Computed values

HSE06-D3(BJ)//r²SCAN+rVV10 with a ωB97M-V cluster correction run on otherwise H-terminated Si(001)-(2×1) with rebonded SB steps, reaction SiH2Cl2(g) → SiH2Cl* + Cl* (dissociative adsorption) at the two atoms of the upper terrace's last dimer (bare Si and bare Si), 4.73 nm² cell (remark: not checked against measurements) finished: E_ads before reaction (negative = bound) = -0.41 eV, reaction energy relative to the separated reactants = -2.42 eV
ωB97M-V//r²SCAN+rVV10 run on am-SiO2 with 4.1 F per nm² of surface, ligand transfer F* + SiCl2(CH3)2 → Cl* + SiFCl(CH3)2, which hands Cl to a top Si atom (originally bonded to 3 O and 1 F), 1.45 nm² cell (remark: not checked against measurements; one patch of a glass that a learned potential made) finished: E_ads before reaction (negative = bound) = -0.59 eV, net reaction energy including product desorption, relative to the separated reactants = 0.09 eV, ΔE_rxn (separated reactants → adsorbed products, before desorption) = -0.21 eV, ΔE_des of the gaseous product = 0.30 eV